1. gaseous Ni(PF3)4⁺, doublet, cation of: tetrakis(trifluorophosphine)nickel: ωB97X-D3(BJ) shortest Ni-P distance (center to ligand) 2.236 Å, longest Ni-P distance (center to ligand) 2.246 Å, smallest P-Ni-P angle 98 degrees, largest P-Ni-P angle 119 degrees
2. gaseous Ni(PF3)4⁻, doublet, anion of: tetrakis(trifluorophosphine)nickel: ωB97X-D3(BJ) shortest Ni-P distance (center to ligand) 2.048 Å, longest Ni-P distance (center to ligand) 2.248 Å, smallest P-Ni-P angle 103 degrees, largest P-Ni-P angle 114 degrees